Calculated properties

double perovskite Ba2ScNbO6 (Fm-3m) / N12 / formation energy -3.10 eV/atom
La₂Zn (C2/c, No. 15) / PBEsol / formation energy -0.12 eV/atom
CO₈Ti₃ (P1, No. 1) / PBEsol / formation energy -2.49 eV/atom
Co₂PdPtSi₂ (P4mm, No. 99) / HSE06 / formation energy -0.44 eV/atom
indium(II) sulfide (F4̄3m, No. 216) / HSE06+D3(BJ) (remark: doubtful: it includes the strain energy of another functional's geometry) / formation energy -0.24 eV/atom [experiment: InS (Pnnm): formation enthalpy -138.1 kJ/mol (298.15 K)]
CrF₆GeIn (P3, No. 143) / LDA / formation energy -2.34 eV/atom
A15 V3Pt (Pm-3n) / HSE06 / formation energy -0.53 eV/atom
ZrMoNiSi3 (Amm2) / r2SCAN / formation energy -0.44 eV/atom
AsS₂Y₃ (P3̄m1, No. 164) / BEEF-vdW / formation energy -1.90 eV/atom
BaC₂Ru₂ (I4/mmm, No. 139) / BLYP / formation energy -0.02 eV/atom
Ba₂CuMg (R3m, No. 160) / r2SCAN / formation energy 0.03 eV/atom
GeNiPdSi (Pmn2₁, No. 31) / MS-PBEl (remark: doubtful: it includes the strain energy of another functional's geometry) / formation energy -0.44 eV/atom
CuPdScY (F4̄3m, No. 216) / MS1 / formation energy -0.60 eV/atom
SSeSn₅Te₃ (Cm, No. 8) / PBEsol / formation energy -0.35 eV/atom
PtZr2S3Te3 (Cm) / vdW-DF3-opt1 / formation energy -0.96 eV/atom
CaZnIn (C2/m) / PET-MAD-S 1.6 (machine-learned potential) / formation energy -0.47 eV/atom